Calculated properties

In2S2Se (space group P-3m1, #164) by PBE+SOC => electronic DOS in a window of about ±0.2 eV centered on the Fermi energy 0.334 states/eV per atom
SrCdRuO4 (space group I4mm, #107) by DFT (PBEsol) => electronic DOS in a window of about ±0.2 eV centered on the Fermi energy 0.454 states/eV per atom, spin polarization near the Fermi level 8.32 %, largest local magnetic moment (spin contribution) 0.087 Bohr magnetons
FeB-type YPt by DFT (PBE) => electronic DOS in a window of about ±0.2 eV centered on the Fermi energy 0.603 states/eV per atom
Nb3C2 (space group P6_3/mmc, #194), in the unit cell of Zr3C2 by DFT (PBEsol) => electronic DOS in a window of about ±0.2 eV centered on the Fermi energy 0.937 states/eV per atom
Fe4Co3Ni (space group Cmmm), -1.5% biaxial strain in the (001) plane, other dimensions held by WC => electronic DOS in a window of about ±0.2 eV centered on the Fermi energy 1.007 states/eV per atom, spin polarization near the Fermi level -71.59 %, largest local magnetic moment (spin contribution) 2.646 Bohr magnetons
Cu5Co3 (space group P-6m2, #187), at 12 gigapascals by DFT (PBEsol) => electronic DOS in a window of about ±0.2 eV centered on the Fermi energy 1.220 states/eV per atom, spin polarization near the Fermi level -75.70 %, largest local magnetic moment (spin contribution) 1.568 Bohr magnetons
HfWAlC (space group P-6m2, #187) by DFT (PBE) => electronic DOS in a window of about ±0.2 eV centered on the Fermi energy 0.529 states/eV per atom
δ-titanium dihydride by DFT (PBEsol) => electronic DOS in a window of about ±0.2 eV centered on the Fermi energy 0.580 states/eV per atom, ⟨vF⟩ 1.907 10⁵ m/s